Computed values

1. orthorhombic Si5C [Cmc2_1, no. 36], point defect Vac(C)^0, in the carbon-rich limit, using a cell of 60 atoms: BEEF-vdW (remark: doubtful: it includes the strain energy of another functional's geometry) formation energy 0.3 eV
2. rhombohedral sodium lithium thallium chloride Na2LiTlCl6 [R3, no. 146], point defect Li(Tl)^0, 40-atom host supercell, chemical potentials taken from the elemental phases: r²SCAN+D3(BJ) (remark: doubtful: it includes the strain energy of another functional's geometry) formation energy 1.1 eV